{"formula": "Cs3SnF7", "sg": "P4/mbm", "xc": "r²SCAN", "electron density-of-states effective mass [mₑ]": 0.66, "effective DOS Nc (T = 300 K) [cm⁻³]": 1.4e+19, "CB1–CB2 separation [eV]": 0.85, "effective mass (holes) [mₑ]": 3.7, "hole DOS effective mass [mₑ]": 17, "effective density of states in the valence band at 300 K [cm⁻³]": 1.7e+21}